With DFT-PBEsol, we obtain for RbKTe in F4̄3m, No. 216 a signed birefringence (nε − nω) of 0.000.
With DFT-PBE, we obtain for layered LiRhO₂ a theoretical lowest direct bandgap of 1.315 eV.